- a-InGaZnO<sub>4</sub> at a low density of 5.24 g/cm³, Zn atom (bonded to 4 O; 3.89 Å from the defect) at an O vacancy holding one H (charge +1; as H on metal; the missing O was bonded to 1 In, 1 Ga and 1 Zn; nearest metals Ga at 1.5 Å, Zn at 2.4 Å, In at 3.3 Å, Zn at 3.4 Å and Zn at 3.4 Å): r²SCAN (remark: not checked against measurements; a learned potential made the glass; without the cell's charged background, about 0.2 eV higher per unit of positive charge; with the core hole its sign may differ) initial-state ΔBE(Zn 1s) vs. the Zn mean in the defect-free film 0.31 eV, initial-state Zn 1s core-level shift (CLS) from the same atom's binding energy in the pristine structure 0.10 eV